DFT results

GaN (space group P63mc) doped with 2.7×10²¹ cm⁻³ Ge (6.25% of the N sublattice), periodically repeated neutral dopants, lattice constants fixed at the undoped r2SCAN values, no SOC by r2SCAN meta-GGA (remark: not checked against measurements; one dopant per cell can't show mixed charge states) => host-band free-carrier count per dopant 0.00
InGaZnO4:Sr (R3m, 25% substitution on the Zn site, [Sr] = 3.1×10²¹ cm⁻³), host crystal with unmixed Ga and Zn layers at its undoped r2SCAN lattice constants, regularly spaced neutral dopants, without spin-orbit effects by HSE06 on r2SCAN geometries (remark: not checked against measurements) => host-band free-carrier count per dopant 0.00, calculated bandgap of the undoped material 2.996 eV
Ge-doped 3C-SiC (F-43m) with 6.25% of the C sites substituted (3.0×10²¹ cm⁻³), periodically repeated neutral dopants, lattice constants fixed at the undoped r2SCAN values, no SOC by HSE06 on r2SCAN geometries (remark: not checked against measurements) => host-band free-carrier count per dopant 0.00, calculated bandgap of the undoped material 2.223 eV, calculated occupied–unoccupied gap of the doped cell on the sampled k-grid 1.080 eV
N-doped 3C-SiC (F-43m) with 6.25% of the Si sites substituted (3.0×10²¹ cm⁻³), neutral dopants in a periodic supercell, lattice constants fixed at the undoped r2SCAN values, 3m site symmetry, without SOC by r2SCAN meta-GGA (remark: not checked against measurements; one dopant per cell can't show mixed charge states) => host-band free-carrier count per dopant 0.00
heavily Sn-doped 4H-SiC (P6_3mc) with 2.78% substitution on the C sublattice (1.3×10²¹ cm⁻³), neutral dopants periodically arranged on hexagonal sites (4 Si neighbors, symmetry 3m), undoped lattice constants from r2SCAN, SOC omitted by r2SCAN meta-GGA (remark: not checked against measurements; another form is close in energy, and other methods may prefer it) => host-band free-carrier count per dopant 0.00
nitrogen-doped diamond (Fd-3m, 1.56% of C sites substituted, 2.8×10²¹ cm⁻³), neutral dopants in a periodic supercell, lattice constants fixed at the undoped r2SCAN values, 3m site symmetry, without SOC by TASK on r2SCAN geometries (remark: not checked against measurements; one dopant per cell can't show mixed charge states) => host-band free-carrier count per dopant 0.00
β-Ga2O3 (space group C2/m) doped with 6.3×10²⁰ cm⁻³ In substituting for 1.67% of the Ga, periodically repeated neutral dopants, site with 6 O neighbors, r2SCAN lattice constants of the pristine host, no SOC by LAK on r2SCAN geometries (remark: not checked against measurements) => host-band free-carrier count per dopant 0.00
c-Si (Fd-3m) at a substitutional Ge doping level of 9.2×10²⁰ cm⁻³ (atomic fraction 1.85%), periodically repeated neutral dopants, lattice constants fixed at the undoped r2SCAN values, no SOC by HSE06 on r2SCAN geometries (remark: not checked against measurements) => host-band free-carrier count per dopant 0.00, calculated bandgap of the undoped material 1.149 eV, calculated occupied–unoccupied gap of the doped cell on the sampled k-grid 1.141 eV
InGaZnO4:Sb (R3m, 25% substitution on the Ga site, [Sb] = 3.1×10²¹ cm⁻³), host crystal with unmixed Ga and Zn layers at its undoped r2SCAN lattice constants, regularly spaced neutral dopants, without spin-orbit effects by HSE06 on r2SCAN geometries (remark: not checked against measurements; one dopant per cell can't show mixed charge states) => host-band free-carrier count per dopant 0.00
SnO2 (P42/mnm) at a substitutional Si doping level of 5.7×10²⁰/cm³ (2.08% of Sn positions), periodically repeated neutral dopants, lattice constants fixed at the undoped r2SCAN values, no SOC by TASK on r2SCAN geometries (remark: not checked against measurements) => host-band free-carrier count per dopant 0.00
Ge (Fd-3m) with Pb on 3.12% of the Ge sites (1.4×10²¹ cm⁻³), periodic array of neutral dopants, at the undoped r2SCAN lattice, no spin-orbit coupling, conduction band edge taken at L by r2SCAN meta-GGA (remark: not checked against measurements) => host-band free-carrier count per dopant 0.00
heavily Ge-doped 4H-SiC (P6_3mc) with 2.78% substitution on the C sublattice (1.3×10²¹ cm⁻³), neutral dopant in a periodic supercell, quasi-cubic site with 4 Si neighbors, undoped r2SCAN lattice parameters, 3m site symmetry, without SOC by TASK on r2SCAN geometries (remark: not checked against measurements; another form is close in energy, and other methods may prefer it) => host-band free-carrier count per dopant 0.00
3C-SiC (F-43m) with Ge on 3.7% of the Si sites (1.8×10²¹ cm⁻³), periodic array of neutral dopants, at the undoped r2SCAN lattice, no spin-orbit coupling by TASK on r2SCAN geometries (remark: not checked against measurements) => host-band free-carrier count per dopant 0.00
SiGe (F-43m) at a substitutional C doping level of 8.7×10²⁰ cm⁻³ (Si-site dopant fraction x = 3.7%), ordered alloy phase, periodic dopants in the neutral charge state, undoped r2SCAN lattice vectors, spin-orbit effects omitted by HSE06 on r2SCAN geometries (remark: not checked against measurements) => host-band free-carrier count per dopant 0.00, calculated bandgap of the undoped material 1.100 eV
Si (Fd-3m) substitutionally doped with 1.5×10²¹ cm⁻³ N (3.12 at.%), neutral dopants in a periodic supercell, lattice constants fixed at the undoped r2SCAN values, 3m site symmetry, without SOC by TASK on r2SCAN geometries (remark: not checked against measurements; another form is close in energy, and other methods may prefer it; one dopant per cell can't show mixed charge states) => host-band free-carrier count per dopant 0.00
InGaZnO4 (R3m) with La on 25% of the In sites (3.1×10²¹ cm⁻³), crystal with Ga and Zn in separate layers, periodic array of neutral dopants, at the undoped r2SCAN lattice, no spin-orbit coupling by LAK on r2SCAN geometries (remark: not checked against measurements) => host-band free-carrier count per dopant 0.00